Computed values

Calculations on the ledge along [011] on the (100) surface terminated by the Al layer of cubic ruthenium aluminide (Pm$\bar{3}$m) (unreconstructed, one layer high, from the vicinal (3 -1 1) surface with terraces 6.3 Å wide, third lowest-energy edge termination in PBEsol at midway chemical potentials, whose least coordinated atom is Al with 7 neighbours, with 1 fewer Al atom per period than the crystal and its terraces would have) with LDA on rescaled PBEsol geometries (remark: the same calculation in r2SCAN+rVV10 missed its lab check) yield an E$_{step}$ per period (μ halfway between the pure-element limits) of 2487 meV, a step energy per unit length at chemical potentials midway between the pure-element limits of 593.8 meV/Å, a step formation energy per period in the Ru-rich limit (μ_Ru of pure Ru) of 1859 meV and a step formation energy per period in the Al-rich limit (μ_Al of pure Al) of 3115 meV.
With DFT-PBEsol, we obtain for the open step along [1-100] on the (0001) surface of Ru (P63/mmc) (unreconstructed, one layer high, from the vicinal (11-28) surface with terraces 5.4 Å wide, mean of two alternating steps) (remark: the same calculation in r2SCAN+rVV10 missed its lab check) a formation energy per step-edge period of 1244 meV and a step energy per unit length of 267.4 meV/Å.
With DFT-PBEsol, we obtain for the A step (close-packed, with a square microfacet) on the (111) surface of CoSi2 (fluorite structure, unreconstructed, terrace ending in a whole Si-Co-Si layer, one layer high, from the vicinal (112) surface with terraces 8.7 Å wide, third lowest-energy edge termination in PBEsol at midway chemical potentials, whose least coordinated atom is Co with 4 neighbours, with 1 fewer Si atom per period than the crystal and its terraces would have) (remark: the same calculation in r2SCAN+rVV10 missed its lab check) an E$_{step}$ per period (μ halfway between the pure-element limits) of 1537 meV, a step energy per unit length at chemical potentials midway between the pure-element limits of 409.0 meV/Å, a step formation energy per period in the Co-rich limit (μ_Co of pure Co) of 1099 meV and a step formation energy per period in the Si-rich limit (μ_Si of pure Si) of 1974 meV.